Calculated properties

bismuth sulphide, 2D form, on the lattice of Bi2Se3 by PBEsol -> ionization potential 5.9 eV
ordered In0.75Ga0.25Te, 2D form, +3% biaxial strain in its plane by HSE06@PBE -> ionization potential 5.6 eV
PbFI, 2D form, +1.5% biaxial strain in its plane by HSE06 -> ionization potential 7.3 eV
ordered Sn0.5Ge0.5S0.5Se0.5, 2D form, +2% biaxial strain in its plane by PW91 (remark: doubtful) -> ionization potential 5.0 eV
CdI2, sheet by PBE0@PBE -> ionization potential 7.3 eV
VReS4, sheet by r2SCAN -> ionization potential 5.8 eV
Mo2S3Se, sheet by r2SCAN (remark: doubtful) -> ionization potential 6.1 eV
SnTiS4, 2D form, on the lattice of TiSnSe4 by PBE+SOC -> ionization potential 6.5 eV
manganous bromide, 2D form by PBEsol -> ionization potential 5.8 eV
ordered Al0.625Ga0.375Te0.5Se0.5, 2D form by PBE+D3 (remark: doubtful) -> ionization potential 5.1 eV
molybdenum(IV) telluride, 2D form, +1.2% biaxial strain in its plane by PBE -> ionization potential 4.9 eV
ordered ZrS0.5Se1.5, 2D form by PBEsol -> ionization potential 6.4 eV
Ge2Sb2S5, 2D form by HSE06 -> ionization potential 5.8 eV
TaOBrI, 2D form by PBE -> ionization potential 5.1 eV
Mo3S4Se2, sheet by r2SCAN -> ionization potential 5.9 eV
ordered W0.5Mo0.5Se2, 2D form by PBEsol -> ionization potential 5.3 eV
SnHgSeTe, sheet, +0.75% biaxial strain in its plane by LDA (remark: doubtful) -> ionization potential 4.8 eV
ZnSn3O4, 2D form, +1.5% biaxial strain in its plane by PBE (remark: doubtful) -> ionization potential 5.0 eV
InTe, sheet by PBE -> ionization potential 5.5 eV
SnSSe, 2D form by BLYP+SOC (remark: doubtful) -> ionization potential 5.6 eV
lead monoselenide, 2D form, +2% biaxial strain in its plane by PBEsol -> ionization potential 4.6 eV
germanium(II) sulfide, 2D form by PBEsol -> ionization potential 5.1 eV
germanium(II) selenide, 2D form by PBEsol -> ionization potential 4.3 eV
GeAsSe, 2D form, +2% uniaxial strain in its plane, at right angles to a shortest lattice vector by HSE06@PBE -> ionization potential 6.2 eV
ZrSSe, 2D form by PBEsol (remark: doubtful) -> ionization potential 5.7 eV
ordered W0.25Mo0.75S0.25Se1.75, 2D form, +1% biaxial strain in its plane by PBE+SOC (remark: doubtful) -> ionization potential 5.3 eV
zirconium(IV) selenide, 2D form by r2SCAN -> ionization potential 5.9 eV
ordered W0.5Mo0.5S2, 2D form, -1.5% uniaxial strain in its plane, at right angles to a shortest lattice vector by revPBE+SOC -> ionization potential 5.6 eV
GeBi2Se2Te2, 2D form by rVV10 (remark: doubtful) -> ionization potential 6.0 eV
moly disulfide, 2D form by r2SCAN -> ionization potential 6.1 eV
stannic selenide, 2D form by r2SCAN -> ionization potential 6.4 eV
Cd2AsBr, sheet by r2SCAN (remark: doubtful) -> ionization potential 4.6 eV